First-principles data

Formula	System	Functional	Remark	Result
non-crystalline In–Ga–Zn oxide with [In]:[Ga]:[Zn] = 5:1:6	O atom (bonded to 3 In and 1 Zn; 3.50 Å from the defect) at an O vacancy with one H 2.0 Å away (charge -1; as H on metal; the missing O was bonded to 1 In, 1 Ga and 1 Zn; the metals nearest to the vacant site are Zn at 1.6 Å, Ga at 1.7 Å, In at 2.3 Å, Zn at 3.4 Å and In at 3.4 Å)	HSE06 on r2SCAN geometries	such values missed their lab check; a learned potential made the glass; it may ionize in a larger cell; metals trap two of the electrons, and in HSE06 such forms are almost never as stable as charge +1	¹⁷O C_Q -3.19 MHz
amorphous ternary oxide containing indium and zinc in a mole ratio of 1 to 5	O atom (of a hydroxyl; neighbours Zn at 2.01 Å (which has 4 O), Zn at 2.14 Å (4 O), In at 2.49 Å (6 O); H at 0.976 Å; 0.98 Å from the defect) at interstitial H (charge +1; as a hydroxyl; nearest metals Zn at 2.4 Å, Zn at 2.4 Å, Zn at 2.6 Å, Zn at 2.6 Å and In at 2.7 Å)	r2SCAN meta-GGA	such values missed their lab check; a learned potential made the glass	¹⁷O C_Q -5.47 MHz; asymmetry parameter of the nuclear quadrupole interaction 0.02
amorphous In-Ga-Zn oxide (In:Ga:Zn = 3:2:1)	O atom (bonded to 1 In, 1 Ga and 1 Zn; 3.17 Å from the defect) at an O vacancy (charge 0; the missing O was bonded to 1 In, 1 Ga and 1 Zn; nearest metals Zn at 1.5 Å, Ga at 1.7 Å, In at 2.5 Å, In at 3.1 Å and Ga at 3.4 Å)	LAK on r2SCAN geometries	such values missed their lab check; a learned potential made the glass	¹⁷O C_Q 4.44 MHz
amorphous In-Ga oxide (In:Ga = 1:5)	O atom (bonded to 3 Ga; 2.43 Å from the defect) at interstitial H (charge -1; as H on metal; nearest metals Ga at 1.6 Å, Ga at 2.3 Å, Ga at 2.4 Å, Ga at 2.8 Å and Ga at 3.0 Å)	LAK on r2SCAN geometries	such values missed their lab check; a learned potential made the glass; usually not the lowest form at this charge	¹⁷O C_Q 5.53 MHz
amorphous ternary oxide containing gallium and zinc in a mole ratio of 5 to 1	O atom (bonded to 3 Ga at 1.84 to 1.89 Å), defect-free, quenched sample 5	r2SCAN meta-GGA	such values missed their lab check; a learned potential made the glass	¹⁷O C_Q 4.85 MHz; asymmetry parameter of the nuclear quadrupole interaction 0.02
amorphous ternary oxide containing gallium and zinc in a mole ratio of 1 to 1	O atom (bonded to 1 Ga and 2 Zn; 3.00 Å from the defect) at an O vacancy holding one H (charge +1; as H on metal; the missing O was bonded to 2 Ga and 1 Zn; nearest metals Ga at 1.5 Å, Ga at 2.1 Å, Zn at 2.3 Å, Ga at 3.3 Å and Ga at 3.4 Å)	r2SCAN meta-GGA	such values missed their lab check; a learned potential made the glass; the sign means little, as η is near 1	¹⁷O C_Q 4.29 MHz; asymmetry parameter of the nuclear quadrupole interaction 0.93
amorphous In-Zn oxide (In:Zn = 2:1)	O atom (bonded to 4 In; 2.81 Å from the defect) at an O vacancy holding one H (charge +1; as H on metal; the missing O was bonded to 3 In and 1 Zn; nearest metals In at 1.9 Å, In at 2.3 Å, In at 2.3 Å, Zn at 2.7 Å and In at 3.3 Å)	HSE06 on r2SCAN geometries	such values missed their lab check; a learned potential made the glass; the sign means little, as η is near 1	¹⁷O C_Q 0.95 MHz
non-crystalline In–Ga–Zn oxide with [In]:[Ga]:[Zn] = 1:2:1	O atom (bonded to 1 In and 2 Ga; 3.41 Å from the defect) at interstitial H (charge -1; as a hydroxyl; nearest metals Zn at 2.3 Å, Zn at 2.4 Å, Ga at 2.6 Å, Zn at 2.8 Å and Ga at 3.1 Å)	HSE06 on r2SCAN geometries	such values missed their lab check; a learned potential made the glass; metals trap two of the electrons, and in HSE06 such forms are almost never as stable as charge +1	¹⁷O C_Q 6.31 MHz